Computed values

formula & symmetry & case & measured & method & result \\
\hline
Pd3AgBi & P21/m, #11 & (21-1) facet & - & DFT-PBEsol & surface energy γ 1.12 J/m² \\
Y2Mo3O12 & Pba2, #32 & - & Y2Mo3O12 (phase not stated): optical gap 4.1 eV (undoped, sol-gel sample, absorbs water, optical absorption) & hybrid DFT (HSE06) & theoretical bandgap 5.16 eV \\